Simulation summary

Compound; Symmetry; Case; Theory; E_vac − E_VBM [eV]
Al4As3F3(010); #8; 5.9 Å film; HSE06@PBE; 6.03